DFT results

1. monoclinic BaAg6Al4Ge2O12 in #12: DFT-r2SCAN B0 132 GPa
2. tetragonal intermetallic TiPd5Hg2 in #123: DFT-r2SCAN E_hull (compound itself excluded from the hull) 21 meV per atom, DOS at EF 0.23 per eV per atom
3. Cs4Na2Y2(O2)F10 in Fmmm, (010) surface: r²SCAN+rVV10 surface formation energy 0.39 J/m2
4. orthorhombic HgThTeO6 in #19: DFT-PBEsol formation enthalpy -1.80 eV per atom
5. Ag2AuRhS4 in Pbam: DFT-r2SCAN cell volume per atom 19.6 Å³/atom
6. hexagonal intermetallic TiPd3 in #194: DFT-PBEsol magnetization M 0.00 Bohr magnetons per atom
7. Cs4Fe3AuAl3H18 in P2/m, (010) surface, another cut, no spin: r²SCAN+rVV10 surface formation energy 0.19 J/m2
8. orthorhombic IrGe (iridium germanide) in #62: DFT-r2SCAN B0 185 GPa